Calculated properties

Calculations on ordered Ge₀.₂Si₀.₈C (I4̄m2) (+0.8% biaxial strain in the (001) plane) with PBE yield a lattice constant a of 3.153 Å, a lattice constant c of 21.98 Å, a density of 3.723 g/cm³, a mean distance to the nearest neighbour of 1.914 Å, a shortest distance from Ge to its first shell of neighbours of 1.976 Å and a longest distance from Ge to its first shell of neighbours of 1.976 Å.

With PBEsol, we obtain for ZrZn2Ga (P4/mmm) a lattice constant a of 3.963 Å, a lattice constant c of 4.090 Å, a density of 7.541 g/cm³ and a mean distance to the nearest neighbour of 2.802 Å.